{"formula": "(110) monoclinic Mn₂BaSi₂O₇ surface", "sg": "C2/c", "case": "O termination above O and O", "xc": "r2SCAN+U", "occupied surface-state energy referenced to the valence band top [eV]": 0.39, "mean of the two principal surface stresses (tension positive) [N/m]": 0.3}
{"formula": "(001) monoclinic TiUBaO₆ surface", "sg": "P2₁/c", "case": "O termination above O and U", "xc": "DFT (r2SCAN)", "occupied surface-state energy referenced to the valence band top [eV]": 0.16, "mean of the two principal surface stresses (tension positive) [N/m]": 0.1}